| formula | case | theory | remark | uptake-rate ratio of hydrogen-passivated germanium to SiO2 at 400 °C (log10 scale) | uptake-rate ratio of hydrogen-passivated germanium to SiO2 at 500 °C (log10 scale) | uptake-rate ratio of hydrogen-passivated germanium to SiO2 at 600 °C (log10 scale) |
|---|---|---|---|---|---|---|
| Ge(100)-(2×1), with one H on each dimer atom versus amorphous SiO2 with 4.1 OH per nm² | initial uptake of B2H6 with no inhibitor, precursor at 10 Pa | transition-state theory on HSE06-D3(BJ)//r²SCAN+rVV10 (no better than guessing on published processes) | r2SCAN+rVV10 missed its lab check on sticking probabilities; first steps on ideal surfaces, not a film's selectivity; one patch of a glass that a learned potential made; the slab has a lower form; this approach missed its lab check on selectivity; uptake on H-terminated Ge is rough | -2.7 | -2.2 | -1.9 |